Computed values

Fe₂ThSi₂ (I4/mmm) by r2SCAN => reflectance at 450 nm 46 %, reflectance at 550 nm 48 %, reflectance at 633 nm 50 %, reflectance at 650 nm 51 %
Sn₂Cu₂Sr (C2/m) by r2SCAN => reflectance at 450 nm 48 %, reflectance at 550 nm 49 %, reflectance at 633 nm 48 %, reflectance at 650 nm 47 %
Rh₃La₂ (Cmce) by r2SCAN => reflectance at 450 nm 55 %, reflectance at 550 nm 56 %, reflectance at 633 nm 57 %, reflectance at 650 nm 57 %
Zn₂Gd (Imma) by r2SCAN => reflectance at 450 nm 44 %, reflectance at 550 nm 55 %, reflectance at 633 nm 59 %, reflectance at 650 nm 59 %
Al₆AuNi₅ (Cmmm) by r2SCAN => reflectance at 450 nm 54 %, reflectance at 550 nm 47 %, reflectance at 633 nm 36 %, reflectance at 650 nm 34 %
AlCrV₆ (Pm-3) by r2SCAN => reflectance at 450 nm 56 %, reflectance at 550 nm 62 %, reflectance at 633 nm 64 %, reflectance at 650 nm 65 %
PbPdLa (P-62m) by r2SCAN => reflectance at 450 nm 44 %, reflectance at 550 nm 51 %, reflectance at 633 nm 53 %, reflectance at 650 nm 55 %
Pd₂Sc₂Ca (P4/mbm) by r2SCAN => reflectance at 450 nm 39 %, reflectance at 550 nm 45 %, reflectance at 633 nm 53 %, reflectance at 650 nm 55 %